According to Boltzmann equation in PET-MAD, on a structure that the potential relaxed and DFT didn't, Ca2AuP [Fm-3m, #225] (temperature: 300) has a mean phonon thermal conductivity κ_ph at 300 K from the Peierls-Boltzmann equation with a learned interatomic potential of 1.12 W/mK, a lattice thermal conductivity (LTC) along the highest-LTC direction, MLFF-based BTE, 300 K of 1.12 W/mK, a min. principal κ_L (300 K, BTE, MLIP) of 1.12 W/mK, a ratio of κ_L along the most conductive direction to that along the least conductive at 300 K (Boltzmann transport, ML interatomic potential) of 1.00, a Tr(κ_L)/3 of the isotope-pure crystal at 300 K from the phonon Boltzmann equation with an ML interatomic potential of 1.13 W/mK and a mode-averaged relative phonon linewidth ⟨Γ/ω⟩ (MLFF + BTE, 300 K) of 7.33 %.
According to Boltzmann equation in PET-MAD, on a structure that the potential relaxed and DFT didn't, NaBa4Y3Al4O15 [P6_3mc, #186] (temperature: 300) has a mean phonon thermal conductivity κ_ph at 300 K from the Peierls-Boltzmann equation with a learned interatomic potential of 1.98 W/mK, a lattice thermal conductivity (LTC) along the highest-LTC direction, MLFF-based BTE, 300 K of 2.37 W/mK, a min. principal κ_L (300 K, BTE, MLIP) of 1.79 W/mK, a ratio of κ_L along the most conductive direction to that along the least conductive at 300 K (Boltzmann transport, ML interatomic potential) of 1.33, a Tr(κ_L)/3 of the isotope-pure crystal at 300 K from the phonon Boltzmann equation with an ML interatomic potential of 1.98 W/mK and a mode-averaged relative phonon linewidth ⟨Γ/ω⟩ (MLFF + BTE, 300 K) of 2.45 %.
At the Boltzmann equation in PET-OMat, on a structure that the potential relaxed and DFT didn't level, Cs4AgDyTe4 [Pban, #50] (temperature: 300) shows a mean phonon thermal conductivity κ_ph at 300 K from the Peierls-Boltzmann equation with a learned interatomic potential of 0.34 W/mK, a lattice thermal conductivity (LTC) along the highest-LTC direction, MLFF-based BTE, 300 K of 0.50 W/mK, a min. principal κ_L (300 K, BTE, MLIP) of 0.22 W/mK, a ratio of κ_L along the most conductive direction to that along the least conductive at 300 K (Boltzmann transport, ML interatomic potential) of 2.22, a Tr(κ_L)/3 of the isotope-pure crystal at 300 K from the phonon Boltzmann equation with an ML interatomic potential of 0.34 W/mK and a mode-averaged relative phonon linewidth ⟨Γ/ω⟩ (MLFF + BTE, 300 K) of 7.10 %.
At the Boltzmann equation in PET-OMat, on a structure that the potential relaxed and DFT didn't level, ThRu2P2 [Pnma, #62] (temperature: 300) shows a mean phonon thermal conductivity κ_ph at 300 K from the Peierls-Boltzmann equation with a learned interatomic potential of 8.71 W/mK, a lattice thermal conductivity (LTC) along the highest-LTC direction, MLFF-based BTE, 300 K of 10.39 W/mK, a min. principal κ_L (300 K, BTE, MLIP) of 7.18 W/mK, a ratio of κ_L along the most conductive direction to that along the least conductive at 300 K (Boltzmann transport, ML interatomic potential) of 1.45, a Tr(κ_L)/3 of the isotope-pure crystal at 300 K from the phonon Boltzmann equation with an ML interatomic potential of 8.82 W/mK and a mode-averaged relative phonon linewidth ⟨Γ/ω⟩ (MLFF + BTE, 300 K) of 0.89 %.
At the Boltzmann equation in PET-MAD, on a structure that the potential relaxed and DFT didn't level, BiIr3S6 [P-31c, #163] (temperature: 300) shows a mean phonon thermal conductivity κ_ph at 300 K from the Peierls-Boltzmann equation with a learned interatomic potential of 5.25 W/mK, a lattice thermal conductivity (LTC) along the highest-LTC direction, MLFF-based BTE, 300 K of 7.04 W/mK, a min. principal κ_L (300 K, BTE, MLIP) of 1.66 W/mK, a ratio of κ_L along the most conductive direction to that along the least conductive at 300 K (Boltzmann transport, ML interatomic potential) of 4.23, a Tr(κ_L)/3 of the isotope-pure crystal at 300 K from the phonon Boltzmann equation with an ML interatomic potential of 5.27 W/mK and a mode-averaged relative phonon linewidth ⟨Γ/ω⟩ (MLFF + BTE, 300 K) of 1.20 %.
At the Boltzmann equation in PET-MAD, on a structure that the potential relaxed and DFT didn't level, Rb3Ag2GaSe4 [P21/c] (temperature: 300) shows a mean phonon thermal conductivity κ_ph at 300 K from the Peierls-Boltzmann equation with a learned interatomic potential of 0.27 W/mK, a lattice thermal conductivity (LTC) along the highest-LTC direction, MLFF-based BTE, 300 K of 0.29 W/mK, a min. principal κ_L (300 K, BTE, MLIP) of 0.25 W/mK, a ratio of κ_L along the most conductive direction to that along the least conductive at 300 K (Boltzmann transport, ML interatomic potential) of 1.14, a Tr(κ_L)/3 of the isotope-pure crystal at 300 K from the phonon Boltzmann equation with an ML interatomic potential of 0.27 W/mK and a mode-averaged relative phonon linewidth ⟨Γ/ω⟩ (MLFF + BTE, 300 K) of 6.56 %.
According to Boltzmann equation in PET-MAD, on a structure that the potential relaxed and DFT didn't, PbCu2O2 [C2/c, #15] (temperature: 300) has a mean phonon thermal conductivity κ_ph at 300 K from the Peierls-Boltzmann equation with a learned interatomic potential of 2.91 W/mK, a lattice thermal conductivity (LTC) along the highest-LTC direction, MLFF-based BTE, 300 K of 3.52 W/mK, a min. principal κ_L (300 K, BTE, MLIP) of 2.42 W/mK, a ratio of κ_L along the most conductive direction to that along the least conductive at 300 K (Boltzmann transport, ML interatomic potential) of 1.45, a Tr(κ_L)/3 of the isotope-pure crystal at 300 K from the phonon Boltzmann equation with an ML interatomic potential of 2.93 W/mK and a mode-averaged relative phonon linewidth ⟨Γ/ω⟩ (MLFF + BTE, 300 K) of 2.10 %.
According to Boltzmann equation in PET-MAD, on a structure that the potential relaxed and DFT didn't, NaGaGeSi2As2 [R3m] (temperature: 300) has a mean phonon thermal conductivity κ_ph at 300 K from the Peierls-Boltzmann equation with a learned interatomic potential of 7.80 W/mK, a lattice thermal conductivity (LTC) along the highest-LTC direction, MLFF-based BTE, 300 K of 10.87 W/mK, a min. principal κ_L (300 K, BTE, MLIP) of 1.66 W/mK, a ratio of κ_L along the most conductive direction to that along the least conductive at 300 K (Boltzmann transport, ML interatomic potential) of 6.56, a Tr(κ_L)/3 of the isotope-pure crystal at 300 K from the phonon Boltzmann equation with an ML interatomic potential of 8.02 W/mK and a mode-averaged relative phonon linewidth ⟨Γ/ω⟩ (MLFF + BTE, 300 K) of 1.05 %.
At the Boltzmann equation in PET-MAD, on a structure that the potential relaxed and DFT didn't level, BaBi2O6 [P-31m, #162] (temperature: 300) shows a mean phonon thermal conductivity κ_ph at 300 K from the Peierls-Boltzmann equation with a learned interatomic potential of 4.30 W/mK, a lattice thermal conductivity (LTC) along the highest-LTC direction, MLFF-based BTE, 300 K of 5.18 W/mK, a min. principal κ_L (300 K, BTE, MLIP) of 2.54 W/mK, a ratio of κ_L along the most conductive direction to that along the least conductive at 300 K (Boltzmann transport, ML interatomic potential) of 2.04, a Tr(κ_L)/3 of the isotope-pure crystal at 300 K from the phonon Boltzmann equation with an ML interatomic potential of 4.31 W/mK and a mode-averaged relative phonon linewidth ⟨Γ/ω⟩ (MLFF + BTE, 300 K) of 1.30 %.
At the Boltzmann equation in PET-MAD, on a structure that the potential relaxed and DFT didn't level, CsBaAsSe4 [Pnma, #62] (temperature: 300) shows a mean phonon thermal conductivity κ_ph at 300 K from the Peierls-Boltzmann equation with a learned interatomic potential of 0.34 W/mK, a lattice thermal conductivity (LTC) along the highest-LTC direction, MLFF-based BTE, 300 K of 0.51 W/mK, a min. principal κ_L (300 K, BTE, MLIP) of 0.25 W/mK, a ratio of κ_L along the most conductive direction to that along the least conductive at 300 K (Boltzmann transport, ML interatomic potential) of 1.99, a Tr(κ_L)/3 of the isotope-pure crystal at 300 K from the phonon Boltzmann equation with an ML interatomic potential of 0.34 W/mK and a mode-averaged relative phonon linewidth ⟨Γ/ω⟩ (MLFF + BTE, 300 K) of 6.74 %.
At the Boltzmann equation in PET-MAD, on a structure that the potential relaxed and DFT didn't level, ZnGeN2 (zinc germanium nitride) [Pmc2_1, #26] (temperature: 300, grain: 20) shows a mean phonon thermal conductivity κ_ph at 300 K from the Peierls-Boltzmann equation with a learned interatomic potential of 75.38 W/mK, a lattice thermal conductivity (LTC) along the highest-LTC direction, MLFF-based BTE, 300 K of 83.11 W/mK, a min. principal κ_L (300 K, BTE, MLIP) of 67.00 W/mK, a ratio of κ_L along the most conductive direction to that along the least conductive at 300 K (Boltzmann transport, ML interatomic potential) of 1.24, a Tr(κ_L)/3 of the isotope-pure crystal at 300 K from the phonon Boltzmann equation with an ML interatomic potential of 84.52 W/mK and a mode-averaged relative phonon linewidth ⟨Γ/ω⟩ (MLFF + BTE, 300 K) of 0.58 %.
At the Boltzmann equation in PET-MAD, on a structure that the potential relaxed and DFT didn't level, KScO2 [R-3m, #166] (temperature: 300) shows a mean phonon thermal conductivity κ_ph at 300 K from the Peierls-Boltzmann equation with a learned interatomic potential of 9.24 W/mK, a lattice thermal conductivity (LTC) along the highest-LTC direction, MLFF-based BTE, 300 K of 10.29 W/mK, a min. principal κ_L (300 K, BTE, MLIP) of 7.14 W/mK, a ratio of κ_L along the most conductive direction to that along the least conductive at 300 K (Boltzmann transport, ML interatomic potential) of 1.44, a Tr(κ_L)/3 of the isotope-pure crystal at 300 K from the phonon Boltzmann equation with an ML interatomic potential of 9.30 W/mK and a mode-averaged relative phonon linewidth ⟨Γ/ω⟩ (MLFF + BTE, 300 K) of 2.25 %.
According to Boltzmann equation in PET-OMat, on a structure that the potential relaxed and DFT didn't, MgVO2 [R-3m, #166] (temperature: 300) has a mean phonon thermal conductivity κ_ph at 300 K from the Peierls-Boltzmann equation with a learned interatomic potential of 24.17 W/mK, a lattice thermal conductivity (LTC) along the highest-LTC direction, MLFF-based BTE, 300 K of 26.13 W/mK, a min. principal κ_L (300 K, BTE, MLIP) of 20.25 W/mK, a ratio of κ_L along the most conductive direction to that along the least conductive at 300 K (Boltzmann transport, ML interatomic potential) of 1.29, a Tr(κ_L)/3 of the isotope-pure crystal at 300 K from the phonon Boltzmann equation with an ML interatomic potential of 25.36 W/mK and a mode-averaged relative phonon linewidth ⟨Γ/ω⟩ (MLFF + BTE, 300 K) of 0.83 %.
According to Boltzmann equation in PET-MAD, on a structure that the potential relaxed and DFT didn't, Li2CuAlP2 [P-4m2, #115] (temperature: 300) has a mean phonon thermal conductivity κ_ph at 300 K from the Peierls-Boltzmann equation with a learned interatomic potential of 3.61 W/mK, a lattice thermal conductivity (LTC) along the highest-LTC direction, MLFF-based BTE, 300 K of 3.98 W/mK, a min. principal κ_L (300 K, BTE, MLIP) of 2.86 W/mK, a ratio of κ_L along the most conductive direction to that along the least conductive at 300 K (Boltzmann transport, ML interatomic potential) of 1.39, a Tr(κ_L)/3 of the isotope-pure crystal at 300 K from the phonon Boltzmann equation with an ML interatomic potential of 3.68 W/mK and a mode-averaged relative phonon linewidth ⟨Γ/ω⟩ (MLFF + BTE, 300 K) of 2.60 %.
According to Boltzmann equation in PET-MAD, on a structure that the potential relaxed and DFT didn't, Mg2SeS [P3m1] (temperature: 300) has a mean phonon thermal conductivity κ_ph at 300 K from the Peierls-Boltzmann equation with a learned interatomic potential of 19.23 W/mK, a lattice thermal conductivity (LTC) along the highest-LTC direction, MLFF-based BTE, 300 K of 21.18 W/mK, a min. principal κ_L (300 K, BTE, MLIP) of 15.33 W/mK, a ratio of κ_L along the most conductive direction to that along the least conductive at 300 K (Boltzmann transport, ML interatomic potential) of 1.38, a Tr(κ_L)/3 of the isotope-pure crystal at 300 K from the phonon Boltzmann equation with an ML interatomic potential of 20.58 W/mK and a mode-averaged relative phonon linewidth ⟨Γ/ω⟩ (MLFF + BTE, 300 K) of 0.73 %.
At the Boltzmann equation in PET-OMat, on a structure that the potential relaxed and DFT didn't level, Ba6Mn5O15 [R32] (temperature: 300) shows a mean phonon thermal conductivity κ_ph at 300 K from the Peierls-Boltzmann equation with a learned interatomic potential of 1.21 W/mK, a lattice thermal conductivity (LTC) along the highest-LTC direction, MLFF-based BTE, 300 K of 1.89 W/mK, a min. principal κ_L (300 K, BTE, MLIP) of 0.88 W/mK, a ratio of κ_L along the most conductive direction to that along the least conductive at 300 K (Boltzmann transport, ML interatomic potential) of 2.15, a Tr(κ_L)/3 of the isotope-pure crystal at 300 K from the phonon Boltzmann equation with an ML interatomic potential of 1.21 W/mK and a mode-averaged relative phonon linewidth ⟨Γ/ω⟩ (MLFF + BTE, 300 K) of 6.70 %.
According to Boltzmann equation in PET-MAD, on a structure that the potential relaxed and DFT didn't, Zn2AsI [I-42d, #122] (temperature: 300) has a mean phonon thermal conductivity κ_ph at 300 K from the Peierls-Boltzmann equation with a learned interatomic potential of 0.82 W/mK, a lattice thermal conductivity (LTC) along the highest-LTC direction, MLFF-based BTE, 300 K of 0.88 W/mK, a min. principal κ_L (300 K, BTE, MLIP) of 0.79 W/mK, a ratio of κ_L along the most conductive direction to that along the least conductive at 300 K (Boltzmann transport, ML interatomic potential) of 1.12, a Tr(κ_L)/3 of the isotope-pure crystal at 300 K from the phonon Boltzmann equation with an ML interatomic potential of 0.82 W/mK and a mode-averaged relative phonon linewidth ⟨Γ/ω⟩ (MLFF + BTE, 300 K) of 6.08 %.
According to Boltzmann equation in PET-MAD, on a structure that the potential relaxed and DFT didn't, Th2P2Te [P-3m1, #164] (temperature: 300, grain: 50) has a mean phonon thermal conductivity κ_ph at 300 K from the Peierls-Boltzmann equation with a learned interatomic potential of 4.86 W/mK, a lattice thermal conductivity (LTC) along the highest-LTC direction, MLFF-based BTE, 300 K of 5.22 W/mK, a min. principal κ_L (300 K, BTE, MLIP) of 4.16 W/mK, a ratio of κ_L along the most conductive direction to that along the least conductive at 300 K (Boltzmann transport, ML interatomic potential) of 1.26, a Tr(κ_L)/3 of the isotope-pure crystal at 300 K from the phonon Boltzmann equation with an ML interatomic potential of 4.92 W/mK and a mode-averaged relative phonon linewidth ⟨Γ/ω⟩ (MLFF + BTE, 300 K) of 0.68 %.
At the Boltzmann equation in PET-MAD, on a structure that the potential relaxed and DFT didn't level, LaBO3 (lanthanum borate) [Pnma, #62] (temperature: 300) shows a mean phonon thermal conductivity κ_ph at 300 K from the Peierls-Boltzmann equation with a learned interatomic potential of 3.34 W/mK, a lattice thermal conductivity (LTC) along the highest-LTC direction, MLFF-based BTE, 300 K of 3.64 W/mK, a min. principal κ_L (300 K, BTE, MLIP) of 3.04 W/mK, a ratio of κ_L along the most conductive direction to that along the least conductive at 300 K (Boltzmann transport, ML interatomic potential) of 1.20, a Tr(κ_L)/3 of the isotope-pure crystal at 300 K from the phonon Boltzmann equation with an ML interatomic potential of 3.60 W/mK and a mode-averaged relative phonon linewidth ⟨Γ/ω⟩ (MLFF + BTE, 300 K) of 2.51 %.
At the Boltzmann equation in PET-MAD, on a structure that the potential relaxed and DFT didn't level, LiGaAl2SnAs4 [R3m] (temperature: 300) shows a mean phonon thermal conductivity κ_ph at 300 K from the Peierls-Boltzmann equation with a learned interatomic potential of 10.64 W/mK, a lattice thermal conductivity (LTC) along the highest-LTC direction, MLFF-based BTE, 300 K of 15.02 W/mK, a min. principal κ_L (300 K, BTE, MLIP) of 1.88 W/mK, a ratio of κ_L along the most conductive direction to that along the least conductive at 300 K (Boltzmann transport, ML interatomic potential) of 7.98, a Tr(κ_L)/3 of the isotope-pure crystal at 300 K from the phonon Boltzmann equation with an ML interatomic potential of 10.89 W/mK and a mode-averaged relative phonon linewidth ⟨Γ/ω⟩ (MLFF + BTE, 300 K) of 1.05 %.
At the Boltzmann equation in PET-MAD, on a structure that the potential relaxed and DFT didn't level, K5CaGePO8 [P2_1, #4] (temperature: 300) shows a mean phonon thermal conductivity κ_ph at 300 K from the Peierls-Boltzmann equation with a learned interatomic potential of 0.77 W/mK, a lattice thermal conductivity (LTC) along the highest-LTC direction, MLFF-based BTE, 300 K of 0.93 W/mK, a min. principal κ_L (300 K, BTE, MLIP) of 0.64 W/mK, a ratio of κ_L along the most conductive direction to that along the least conductive at 300 K (Boltzmann transport, ML interatomic potential) of 1.44, a Tr(κ_L)/3 of the isotope-pure crystal at 300 K from the phonon Boltzmann equation with an ML interatomic potential of 0.77 W/mK and a mode-averaged relative phonon linewidth ⟨Γ/ω⟩ (MLFF + BTE, 300 K) of 6.76 %.
At the Boltzmann equation in PET-MAD, on a structure that the potential relaxed and DFT didn't level, V2O5 (vanadium pentoxide) [P2_1/m, #11] (temperature: 300) shows a mean phonon thermal conductivity κ_ph at 300 K from the Peierls-Boltzmann equation with a learned interatomic potential of 4.17 W/mK, a lattice thermal conductivity (LTC) along the highest-LTC direction, MLFF-based BTE, 300 K of 7.87 W/mK, a Tr(κ_L)/3 of the isotope-pure crystal at 300 K from the phonon Boltzmann equation with an ML interatomic potential of 4.18 W/mK, a mode-averaged relative phonon linewidth ⟨Γ/ω⟩ (MLFF + BTE, 300 K) of 3.56 %, a proportion of lattice thermal conductivity due to interband phonon tunnelling at 300 K (Boltzmann transport, machine-learned interatomic potential) of 12.76 % and a τ_4ph⁻¹/τ_tot⁻¹ for heat-carrying phonons at T = 300 K (machine-learned potential, Boltzmann equation) of 10.2 %. When V2O5 (Pmmn) is measured, the thermal conductivity is 4.4 W/(m K) (298 K).
According to Boltzmann equation in PET-MAD, on a structure that the potential relaxed and DFT didn't, trirutile magnesium bismuthate (temperature: 300, grain: 50) has a mean phonon thermal conductivity κ_ph at 300 K from the Peierls-Boltzmann equation with a learned interatomic potential of 13.19 W/mK, a lattice thermal conductivity (LTC) along the highest-LTC direction, MLFF-based BTE, 300 K of 13.68 W/mK, a min. principal κ_L (300 K, BTE, MLIP) of 12.21 W/mK, a ratio of κ_L along the most conductive direction to that along the least conductive at 300 K (Boltzmann transport, ML interatomic potential) of 1.12, a Tr(κ_L)/3 of the isotope-pure crystal at 300 K from the phonon Boltzmann equation with an ML interatomic potential of 13.23 W/mK and a mode-averaged relative phonon linewidth ⟨Γ/ω⟩ (MLFF + BTE, 300 K) of 1.27 %.
According to Boltzmann equation in PET-MAD, on a structure that the potential relaxed and DFT didn't, Na2InAlSn4 [P2_1, #4] (temperature: 300) has a mean phonon thermal conductivity κ_ph at 300 K from the Peierls-Boltzmann equation with a learned interatomic potential of 0.65 W/mK, a lattice thermal conductivity (LTC) along the highest-LTC direction, MLFF-based BTE, 300 K of 0.74 W/mK, a min. principal κ_L (300 K, BTE, MLIP) of 0.56 W/mK, a ratio of κ_L along the most conductive direction to that along the least conductive at 300 K (Boltzmann transport, ML interatomic potential) of 1.32, a Tr(κ_L)/3 of the isotope-pure crystal at 300 K from the phonon Boltzmann equation with an ML interatomic potential of 0.65 W/mK and a mode-averaged relative phonon linewidth ⟨Γ/ω⟩ (MLFF + BTE, 300 K) of 4.46 %.
According to Boltzmann equation in PET-MAD, on a structure that the potential relaxed and DFT didn't, HfSn2O6 [Pnnm, #58] (temperature: 300, grain: 20) has a mean phonon thermal conductivity κ_ph at 300 K from the Peierls-Boltzmann equation with a learned interatomic potential of 25.40 W/mK, a lattice thermal conductivity (LTC) along the highest-LTC direction, MLFF-based BTE, 300 K of 35.61 W/mK, a min. principal κ_L (300 K, BTE, MLIP) of 17.80 W/mK, a ratio of κ_L along the most conductive direction to that along the least conductive at 300 K (Boltzmann transport, ML interatomic potential) of 2.00, a Tr(κ_L)/3 of the isotope-pure crystal at 300 K from the phonon Boltzmann equation with an ML interatomic potential of 26.05 W/mK and a mode-averaged relative phonon linewidth ⟨Γ/ω⟩ (MLFF + BTE, 300 K) of 0.93 %.
According to Boltzmann equation in PET-MAD, on a structure that the potential relaxed and DFT didn't, Zr10Co5Ir4CuSn2Bi8 [P-4] (temperature: 300) has a mean phonon thermal conductivity κ_ph at 300 K from the Peierls-Boltzmann equation with a learned interatomic potential of 6.19 W/mK, a lattice thermal conductivity (LTC) along the highest-LTC direction, MLFF-based BTE, 300 K of 6.19 W/mK, a min. principal κ_L (300 K, BTE, MLIP) of 6.18 W/mK, a ratio of κ_L along the most conductive direction to that along the least conductive at 300 K (Boltzmann transport, ML interatomic potential) of 1.00, a Tr(κ_L)/3 of the isotope-pure crystal at 300 K from the phonon Boltzmann equation with an ML interatomic potential of 6.22 W/mK and a mode-averaged relative phonon linewidth ⟨Γ/ω⟩ (MLFF + BTE, 300 K) of 0.67 %.
At the Boltzmann equation in PET-MAD, on a structure that the potential relaxed and DFT didn't level, YSi8O [R-3m] (temperature: 300) shows a mean phonon thermal conductivity κ_ph at 300 K from the Peierls-Boltzmann equation with a learned interatomic potential of 29.47 W/mK, a lattice thermal conductivity (LTC) along the highest-LTC direction, MLFF-based BTE, 300 K of 37.79 W/mK, a min. principal κ_L (300 K, BTE, MLIP) of 12.82 W/mK, a ratio of κ_L along the most conductive direction to that along the least conductive at 300 K (Boltzmann transport, ML interatomic potential) of 2.95, a Tr(κ_L)/3 of the isotope-pure crystal at 300 K from the phonon Boltzmann equation with an ML interatomic potential of 31.24 W/mK and a mode-averaged relative phonon linewidth ⟨Γ/ω⟩ (MLFF + BTE, 300 K) of 0.56 %.
At the Boltzmann equation in PET-MAD, on a structure that the potential relaxed and DFT didn't level, La2O3 (lanthanum oxide) [P-3m1, #164] (temperature: 300) shows a mean phonon thermal conductivity κ_ph at 300 K from the Peierls-Boltzmann equation with a learned interatomic potential of 3.29 W/mK, a lattice thermal conductivity (LTC) along the highest-LTC direction, MLFF-based BTE, 300 K of 3.47 W/mK, a min. principal κ_L (300 K, BTE, MLIP) of 2.95 W/mK, a ratio of κ_L along the most conductive direction to that along the least conductive at 300 K (Boltzmann transport, ML interatomic potential) of 1.18, a Tr(κ_L)/3 of the isotope-pure crystal at 300 K from the phonon Boltzmann equation with an ML interatomic potential of 3.30 W/mK and a mode-averaged relative phonon linewidth ⟨Γ/ω⟩ (MLFF + BTE, 300 K) of 4.46 %.
At the Boltzmann equation in PET-OMat, on a structure that the potential relaxed and DFT didn't level, Li3Zr4Ni4In3Pb [R3m, #160] (temperature: 300) shows a mean phonon thermal conductivity κ_ph at 300 K from the Peierls-Boltzmann equation with a learned interatomic potential of 5.14 W/mK, a lattice thermal conductivity (LTC) along the highest-LTC direction, MLFF-based BTE, 300 K of 5.63 W/mK, a min. principal κ_L (300 K, BTE, MLIP) of 4.16 W/mK, a ratio of κ_L along the most conductive direction to that along the least conductive at 300 K (Boltzmann transport, ML interatomic potential) of 1.35, a Tr(κ_L)/3 of the isotope-pure crystal at 300 K from the phonon Boltzmann equation with an ML interatomic potential of 5.33 W/mK and a mode-averaged relative phonon linewidth ⟨Γ/ω⟩ (MLFF + BTE, 300 K) of 0.60 %.
According to Boltzmann equation in PET-MAD, on a structure that the potential relaxed and DFT didn't, MgZnO2 [P3m1, #156] (temperature: 300, grain: 20) has a mean phonon thermal conductivity κ_ph at 300 K from the Peierls-Boltzmann equation with a learned interatomic potential of 45.10 W/mK, a lattice thermal conductivity (LTC) along the highest-LTC direction, MLFF-based BTE, 300 K of 48.87 W/mK, a min. principal κ_L (300 K, BTE, MLIP) of 37.55 W/mK, a ratio of κ_L along the most conductive direction to that along the least conductive at 300 K (Boltzmann transport, ML interatomic potential) of 1.30, a Tr(κ_L)/3 of the isotope-pure crystal at 300 K from the phonon Boltzmann equation with an ML interatomic potential of 49.43 W/mK and a mode-averaged relative phonon linewidth ⟨Γ/ω⟩ (MLFF + BTE, 300 K) of 0.83 %.
According to Boltzmann equation in PET-MAD, on a structure that the potential relaxed and DFT didn't, KLaZn2As2O [P4/nmm, #129] (temperature: 300) has a mean phonon thermal conductivity κ_ph at 300 K from the Peierls-Boltzmann equation with a learned interatomic potential of 3.26 W/mK, a lattice thermal conductivity (LTC) along the highest-LTC direction, MLFF-based BTE, 300 K of 4.42 W/mK, a min. principal κ_L (300 K, BTE, MLIP) of 0.94 W/mK, a ratio of κ_L along the most conductive direction to that along the least conductive at 300 K (Boltzmann transport, ML interatomic potential) of 4.70, a Tr(κ_L)/3 of the isotope-pure crystal at 300 K from the phonon Boltzmann equation with an ML interatomic potential of 3.28 W/mK and a mode-averaged relative phonon linewidth ⟨Γ/ω⟩ (MLFF + BTE, 300 K) of 2.13 %.
According to Boltzmann equation in PET-MAD, on a structure that the potential relaxed and DFT didn't, CaHf5TiTaCo7Sb7As [R3m] (temperature: 300) has a mean phonon thermal conductivity κ_ph at 300 K from the Peierls-Boltzmann equation with a learned interatomic potential of 5.90 W/mK, a lattice thermal conductivity (LTC) along the highest-LTC direction, MLFF-based BTE, 300 K of 7.78 W/mK, a min. principal κ_L (300 K, BTE, MLIP) of 2.12 W/mK, a ratio of κ_L along the most conductive direction to that along the least conductive at 300 K (Boltzmann transport, ML interatomic potential) of 3.67, a Tr(κ_L)/3 of the isotope-pure crystal at 300 K from the phonon Boltzmann equation with an ML interatomic potential of 5.93 W/mK and a mode-averaged relative phonon linewidth ⟨Γ/ω⟩ (MLFF + BTE, 300 K) of 0.75 %.